Calculated properties

[r²SCAN] Sc2MgRh2 (space group P4/mbm): first-neighbor distance r(Sc–Rh) = 2.68 Å, first-neighbor distance r(Mg–Rh) = 2.88 Å
[r²SCAN] B8O (space group Cm): first-neighbor distance r(B–O) = 1.45 Å, nearest-neighbour B–B distance = 1.67 Å
[r²SCAN] Y4Co4Al (space group C2/m): nearest-neighbour Co–Co distance = 2.24 Å, first-neighbor distance r(Co–Al) = 2.52 Å, first-neighbor distance r(Y–Co) = 2.86 Å
[r²SCAN] Pt2CuAu (space group C2/m): first-neighbor distance r(Pt–Cu) = 2.69 Å, first-neighbor distance r(Cu–Au) = 2.75 Å
[r²SCAN] Ba2TaN3 (space group Cmce): first-neighbor distance r(Ta–N) = 1.91 Å, first-neighbor distance r(Ba–N) = 2.77 Å
[r²SCAN] ScTiNi4Ga2 (space group P-6m2): first-neighbor distance r(Ni–Ga) = 2.40 Å, first-neighbor distance r(Ti–Ni) = 2.53 Å, first-neighbor distance r(Sc–Ni) = 2.70 Å
[r²SCAN] Ba5Ca2Nb3O15 (space group I4/m): first-neighbor distance r(Nb–O) = 1.90 Å, first-neighbor distance r(Ca–O) = 2.27 Å, first-neighbor distance r(Ba–O) = 2.78 Å
[r²SCAN] PdGaSn (space group Pnma): first-neighbor distance r(Pd–Ga) = 2.57 Å, first-neighbor distance r(Pd–Sn) = 2.72 Å
[r²SCAN] NaCl-type ThGe: first-neighbor distance r(Th–Ge) = 3.05 Å
[r²SCAN] RaSiN2 (space group Cmce): first-neighbor distance r(Si–N) = 1.73 Å, first-neighbor distance r(Ra–N) = 2.91 Å
[r²SCAN] Sc2ZrAuN (space group P4/mmm): first-neighbor distance r(Sc–N) = 2.18 Å, first-neighbor distance r(Zr–N) = 2.23 Å, first-neighbor distance r(Zr–Au) = 3.09 Å
[r2SCAN+rVV10] K2TlCdCl5 (space group Immm): first-neighbor distance r(Cd–Cl) = 2.50 Å, first-neighbor distance r(K–Cl) = 3.04 Å, first-neighbor distance r(Tl–Cl) = 3.61 Å
[r²SCAN] Ba6Pd2PtAg (space group R3): first-neighbor distance r(Ba–Pt) = 3.13 Å, first-neighbor distance r(Ba–Pd) = 3.20 Å, first-neighbor distance r(Ba–Ag) = 3.38 Å
[r²SCAN] Ti5RuRh4 (space group P4/mmm): first-neighbor distance r(Ti–Rh) = 2.67 Å, first-neighbor distance r(Ti–Ru) = 2.67 Å
[r2SCAN+rVV10] InRuF6 (space group C2/m): first-neighbor distance r(Ru–F) = 1.97 Å, first-neighbor distance r(In–F) = 2.07 Å
[r2SCAN+rVV10] La3GeN (space group P4/mbm): first-neighbor distance r(La–N) = 2.52 Å, first-neighbor distance r(La–Ge) = 3.20 Å
[r2SCAN+U+rVV10] Na2CeVCl8 (space group P2/m): first-neighbor distance r(V–Cl) = 2.35 Å, first-neighbor distance r(Ce–Cl) = 2.68 Å, first-neighbor distance r(Na–Cl) = 2.72 Å
[r2SCAN+rVV10] CdBi2 (space group I4/mmm): first-neighbor distance r(Cd–Bi) = 2.95 Å
[r²SCAN] CaScPd6 (space group P4/mmm): nearest-neighbour Pd–Pd distance = 2.78 Å, first-neighbor distance r(Sc–Pd) = 2.78 Å, first-neighbor distance r(Ca–Pd) = 2.86 Å
[r2SCAN+rVV10] Rb2ZnSb2 (space group C2/m): first-neighbor distance r(Zn–Sb) = 2.66 Å, first-neighbor distance r(Rb–Sb) = 3.58 Å, first-neighbor distance r(Rb–Zn) = 3.60 Å
[r²SCAN] Ho5Ge3C (space group P63/mcm): first-neighbor distance r(Ho–C) = 2.45 Å, first-neighbor distance r(Ho–Ge) = 2.99 Å
[r2SCAN+rVV10] YbTe2 (space group P4/nmm): nearest-neighbour Te–Te distance = 3.07 Å, first-neighbor distance r(Yb–Te) = 3.15 Å
[r²SCAN] YAsSe (space group I4/mmm): nearest-neighbour As–As distance = 2.76 Å, first-neighbor distance r(Y–Se) = 2.88 Å
[r²SCAN] HfRuPt2 (space group P4/mmm): first-neighbor distance r(Hf–Ru) = 2.77 Å, nearest-neighbour Pt–Pt distance = 2.77 Å